Calculated properties

Crystal  Symmetry  Case  Theory  avg. in-plane stress (+ = tension) [GPa]
GaInO7Zn4  P63/mmc, No. 194  (11-20) biaxial strain, ε∥ = -3.6%, ε⊥ = 0  DFT (r2SCAN)  -15.14